Si4TaTi (No. 22), substitutional Zr impurity at the Ti site (ZrTi), on 1 of 6 sublattice sites
functional: PBE
DOS within ~0.4 eV of EF: 0.281 states/eV per atom

D022 Al3Nb, substitutional Zn impurity at the Al site (ZnAl) (site 2 of 2), on 1 of 27 sublattice sites
functional: PBEsol
remark: doubtful
DOS within ~0.4 eV of EF: 0.194 states/eV per atom

ordered Hf0.5Ti0.5Si (No. 26)
functional: PBE
DOS within ~0.4 eV of EF: 0.342 states/eV per atom

CoNi4Si10 (Immm)
functional: r²SCAN
DOS within ~0.4 eV of EF: 0.178 states/eV per atom

ZrTi2NbB8 (Cmmm)
functional: PBE
DOS within ~0.4 eV of EF: 0.208 states/eV per atom
E_mix (ref. ZrNb3B8 and ZrTi3B8, both P6/mmm): -9.920 meV/atom

ordered In0.8Ga0.2Te (No. 166), substitutional Br impurity at the Te site (BrTe) (site 2 of 3), with 20% bromine
functional: r²SCAN
DOS within ~0.4 eV of EF: 0.316 states/eV per atom

Zr2CN (R-3m), Hf substituting for Zr, 1 in 14
functional: PBEsol
DOS within ~0.4 eV of EF: 0.254 states/eV per atom

PtSiV (No. 216)
functional: r²SCAN
DOS within ~0.4 eV of EF: 0.667 states/eV per atom
spin polarization near the Fermi level: 99.17 %
largest on-site spin moment: 1.118 μB

Al9BaFe2 (No. 191), neutral O interstitial (O_i), 24-atom host supercell
functional: LDA
DOS within ~0.4 eV of EF: 0.456 states/eV per atom

Si4C3Ge (Pmm2)
functional: PBEsol
DOS within ~0.4 eV of EF: 0.115 states/eV per atom

Cu3P (No. 165), neutral Cu antisite on the P site (CuP), 24-atom host supercell
functional: RPBE
DOS within ~0.4 eV of EF: 0.247 states/eV per atom

Ti2Pt2GeSi (Pmn21), Al substituting for Si, 1 in 4
functional: PBEsol
DOS within ~0.4 eV of EF: 0.524 states/eV per atom